Calculated properties

ZrSi (Cmcm), 0.2 at.% excess Zr by r²SCAN + transition-state theory with r²SCAN vibrations (remark: this method missed its lab check on diffusion in compounds; a lower path may exist) → Arrhenius activation energy at 300 °C of the net-transport (not tracer) diffusivity of Zr (along b) 4.47 eV, log10 of the net-transport (not tracer) diffusivity of Zr in cm²/s at 100 °C (along b) -63.0, log10 of the net-transport (not tracer) diffusivity of Zr in cm²/s at 300 °C (along b) -41.9, log10 of the net-transport (not tracer) diffusivity of Zr in cm²/s at 400 °C (along b) -36.0, prefactor of the net-transport (not tracer) diffusivity of Zr (along b) 0.003 cm²/s, activation volume of the net-transport (not tracer) diffusivity of Zr (along b) 0.78 atomic volumes
perovskite-structured CaZrO3, coherent (111) film at 0% biaxial strain, one P21/c domain, pseudocubic axes a, b, c from shortest to longest, 0 K, strain held constant by r²SCAN+rVV10 with PBEsol's Born charges and ε∞ (remark: not checked against measurements) → mean static permittivity 38.9, static permittivity normal to the film 38.8, static permittivity along a 53.4, static permittivity along b 31.7, static permittivity along c 31.7
Cl-terminated Si(111) with one Cl per top-layer Si atom, etch step (*Si)2SiCl2 + HCl(g) → (*Si)SiCl3 + *SiH (HCl breaking the Si-Si back bond; once the site has reacted with 1 HCl), 1.15 nm² slab cell by rev-vdW-DF2//r²SCAN+rVV10 (remark: not checked against measurements; includes the strain of a crowded layer) → adsorption energy before reaction (negative if bound) -0.15 eV, reaction energy (from the separated reactants to the product) 0.15 eV
the reaction Rh(cod)(Cp)* → Rh(cyclo[CH2CH2CHCHCH2CHCHCH])(Cp)* + H* on Rh(111) precovered with 1.3 (Cp) per nm², 1.57 nm² cell, cod: 1,5-cyclooctadiene by optB88-vdW//rev-vdW-DF2 (remark: the same calculation in rev-vdW-DF2 missed its lab check on clean surfaces' barriers) → activation barrier from the adsorbed reactant 0.64 eV, energy of the transition state less that on the clean surface, both relative to the gas 0.16 eV
a-InGaZnO (In:Ga:Zn = 1:3:2), Zn atom (with a share of the trapped electrons; neighbours O at 1.96, 2.00 and 2.04 Å; nearest metal Ga at 2.46 Å; 1.52 Å from the defect) at an O vacancy (charge 0; the missing O was bonded to 1 In, 1 Ga and 2 Zn; nearest metals Ga at 1.5 Å, Zn at 1.5 Å, Zn at 2.3 Å, In at 2.7 Å and Ga at 3.4 Å) by r2SCAN (remark: not checked against measurements; a learned potential made the glass; with the core hole its sign may differ) → initial-state Zn 1s binding-energy shift (relative to its element's mean in the defect-free film) 0.58 eV, initial-state Zn 1s binding-energy shift (relative to the same atom without the defect) 0.81 eV
Al (Fm-3m, no. 225), suspended 2.11 nm diameter [100]-oriented nanowire, 88 atoms per period by PBEsol on rescaled r²SCAN geometries → density of states at the Fermi level 0.380 states/(eV atom)
InGaZnO4 quenched into the amorphous state at 3 K ps⁻¹, H atom (of a hydroxyl; nearest O at 1.004 and 1.67 Å; its O has Ga at 1.84 Å (which has 4 O), In at 2.12 Å (5 O)) at interstitial H (charge +1; as a hydroxyl; nearest metals Ga at 2.4 Å, In at 2.6 Å, Zn at 2.7 Å, Zn at 2.7 Å and Ga at 2.9 Å) by LAK on r²SCAN geometries (remark: such values missed their lab check, which had only other elements; a learned potential made the glass) → quadrupole coupling C_Q of ²H 0.183 MHz, field-gradient asymmetry η 0.11
P substituting for Cu at the metastable form of the Σ5 (310)[001] symmetric tilt grain boundary in θ-CuAl2, one solute atom per 0.91 nm² by PBEsol (remark: not checked against measurements) → Rice-Wang change in the work of separation per solute atom (negative if embrittling) (solute at its most stable site on either fracture surface) -0.85 eV
reaction Ni(PF3)4(g) + SiH3N(CH3)2(g) → NiSi(s) + 4 PF3(g) + CH3NCH2(g) + 2 H2(g) by RPBE//rev-vdW-DF2 (remark: this method missed its lab check, putting depositions too far uphill) → electronic reaction energy 1.71 eV, reaction free energy with each gas at 1 bar (200 °C) -2.17 eV, reaction free energy with each gas at 1 bar (300 °C) -2.87 eV, reaction free energy with each gas at 1 bar (400 °C) -3.56 eV
monoclinic HfO2 (P21/c), P on O's site, charge 0, spin 1/2, on the O site with 3 Hf at a mean 2.08 Å, about C1 symmetry, nucleus: Hf with 6 O at 2.03 to 2.24 Å and 1 P at 2.75 Å, 2.75 Å from the atom with the most spin by HSE06 (remark: this charge is never the stable one; the isotropic part lacks core polarization) → principal ¹⁷⁷Hf hyperfine value (smallest in size) 20.2 MHz, principal ¹⁷⁷Hf hyperfine value (middle in size) 20.5 MHz, principal ¹⁷⁷Hf hyperfine value (largest in size) 29.3 MHz
amorphous Si3N4 with NH2 and NH (rearranged configuration), one impact of a neutral 25 eV Ar atom, incident along the normal, aimed at a point 0.1 Å from the middle of the widest gap between the top atoms, on a line that passes 1.87 Å from H 2.1 Å below the top and 0.54 Å from N 3.1 Å below the top, slab at 0 K by r²SCAN molecular dynamics (remark: the total energy wasn't well conserved; one trajectory, not a mean; a learned potential made the glass) → kinetic energy of the atoms that stay (at the run's end, after 379 fs) 4.49 eV, gain in potential energy (at the run's end, after 379 fs) 5.73 eV, energy carried off by the damping that stands for the surrounding solid (at the run's end, after 379 fs) 12.81 eV
polar orthorhombic ZrO2 doped with 6.25% Y (cation-site basis) with both compensating (1.56%) and uncompensated (3.12%) vacancies on the O sites, zero stress, single Zr30Y2O61 SQS, homogeneous polarization switching via Pbcm, O ions crossing the cation planes by r²SCAN+rVV10 (remark: not checked against measurements) → switching barrier 123.6 meV per formula unit, energy of the reversed state relative to the start, with the dopants left in place 20.4 meV per formula unit, spontaneous polarization (half the charge switched along c) 66.9 μC/cm²
the reaction CO* → C* + O* on Ru(10-15) precovered with 8.9 CO per nm², 1.35 nm² cell by r²SCAN+rVV10//rev-vdW-DF2 (remark: the same calculation in rev-vdW-DF2 missed its lab check on clean surfaces' barriers; the layer rearranges into a higher form than its reference, and a lower one may exist; the search may have missed a lower arrangement of the layer) → activation barrier from the adsorbed reactant 1.19 eV, reverse activation barrier from the separately adsorbed products 1.07 eV, energy of the transition state less that on the clean surface, both relative to the gas 0.62 eV
superlattice of alternating (001) layers of perovskite SrTiO3 and BaZrO3, period of 3 + 1 cation planes, relaxed to zero stress by LDA (remark: not checked against measurements) → energy relative to 0.75 perovskite SrTiO3 + 0.25 perovskite BaZrO3 109.2 meV per formula unit
V_O defect in the interface region of a-Al2O3 on a-In3GaZn2O8, site in the amorphous In3GaZn2O8 film, 0.1 Å off interface 1, bonds to 1 aluminum, 1 gallium and 1 indium by r2SCAN (remark: one site in one model; one charge is only metastable; the glass itself may hold the carrier; the same calculation in HSE06 missed its lab check) → transition level above valence band of amorphous In3GaZn2O8 (+1/0) 1.62 eV
amorphous In-Ga oxide (In:Ga = 3:1), O atom (bonded to 2 In and 1 Ga; 3.54 Å from the defect) at interstitial H (charge -1; as a hydroxyl; nearest metals In at 2.7 Å, In at 2.7 Å, In at 2.7 Å, Ga at 2.8 Å and In at 3.2 Å) by HSE06 on r²SCAN geometries (remark: such values missed their lab check; a learned potential made the glass; metals trap two of the electrons, and in HSE06 such forms are almost never as stable as charge +1; includes a lasting rearrangement of the glass) → quadrupole coupling C_Q of ¹⁷O 5.48 MHz
α-quartz O2Si (P3_221, no. 154), V_O center, charge 0, atom: O with 2 Si at 1.61 Å, 3.5 Å from the defect by PBEsol ΔSCF on r²SCAN geometries (remark: such values missed their lab check) → core-level O 1s binding-energy shift (relative to the perfect crystal) -0.09 eV
amorphous InGaZn4O7 capped with amorphous Al2O3, added N atom (bonded to 1 Zn at 1.93 Å, 1 Ga at 1.94 Å and 2 Al at 1.95 to 2.03 Å; 1.2 Å into the amorphous Al2O3 from the interface) at an O vacancy with 2 N in place of 2 O beside it (charge 0; 1.3 Å into the amorphous Al2O3 from the interface) in a stack by HSE06 (remark: one small model of the interface; includes a wider rearrangement of the stack; atoms move off their sites) → intrinsic-atomic-orbital (IAO) charge of N (ground state) -1.13 e
Al:HfO2 in the non-polar Pbcn phase, with Al on 6.25% of cation sites and compensating V_O on 1.56% of O sites, in-plane cell vectors of the polar phase's (111) plane scaled by +2% biaxial strain, own orientation of lowest energy, one special quasi-random Hf30Al2O63 cell by r²SCAN+rVV10 → mean Bader charge of Al 2.59 e, mean Bader charge of Hf 2.73 e, mean Bader charge of O -1.38 e
fluorosilicate glass (SiOF) with 7% F (modelled as Si36F8O68), reaction Si-F + HBr → Si-Br + HF of one molecule with one Si-F bond, at one 1.58 Å bond picked as typical, with the attacked Si bonded to F at 1.58, O at 1.60, O at 1.62 and O at 1.62 Å, and the leaving F to 1 Si by r²SCAN+rVV10 (remark: the glass is a bond-switching model) → zero-point correction to the energy of the molecule beside the bond before it reacts (relative to the free gas and the empty glass) 0.03 eV, zero-point correction to the transition-state energy (relative to the free gas and the empty glass) 0.00 eV, zero-point correction to the reaction energy (from the free gas and the empty glass, with the by-product removed to the gas) 0.04 eV
the reactant complex of the gas-phase reaction HfI4 + HOSiH2OSiH2OH → Hf(OSiH2OSiH2OH)I3 + HI, singlet; second reactant: a molecular model of a pair of neighbouring silanols; surface modeled: silica by PW6B95-D3(BJ)//ωB97X-D3(BJ) (remark: not checked against measurements) → enthalpy at 298 K relative to the separated reactants -119.7 kJ/mol
bare Mo(110) surface, full inhibitor layer of 1,3-diisopropylimidazol-2-ylidene (bound by IiPr → C9H15N2* + ½ H2), inhibitor coverage 2.0 nm⁻² (molecules), 1.54 nm² cell by r²SCAN+rVV10 → work function 2.65 eV
reaction Mo((CH3)3CN)(N(CH3)2)* → Mo(N(CH3)2)* + (CH3)3CN* on Si-terminated hexagonal MoSi2(10-11) by harmonic transition-state theory on rev-vdW-DF2 (remark: this method missed its lab check on barriers; the saddle has no imaginary mode on a rigid slab) → log10 of the forward rate constant in s⁻¹ (200 °C) 11.6, log10 of the forward rate constant in s⁻¹ (300 °C) 12.1, log10 of the forward rate constant in s⁻¹ (400 °C) 12.5, log10 of the backward rate constant in s⁻¹ (300 °C, per site at unit coverages) 7.1
gas-phase reaction [InH2Et]2 → 2 InH2Et by r²SCAN-D4//PBE0-D3(BJ) (remark: not checked against measurements) → dissociation enthalpy at 298 K 110.8 kJ/mol